Task: estimate the RPBE//rev-vdW-DF2 result for the elementary step MoNF4* + H* → MoNF3* + HF* on β-Mo2N(001) with mixed Mo/N termination (remark: this method puts whole depositions too far uphill).
Answer: ΔE_rxn (species adsorbed separately) 0.86 eV